Simulation summary

gaseous InH(NMe2)2⁻, doublet, anion of: bis(dimethylamido)hydridoindium | ωB97X-D3(BJ) | In–H interatomic distance (central atom to ligand) 1.802 Å | minimum center–ligand bond length r(In–N) 2.126 Å | longest centre–ligand distance r_max(In–N) 2.139 Å | minimum bond angle θ(H–In–N) 106 deg | θ_max(H–In–N) 112 deg | N–In–N angle 99 deg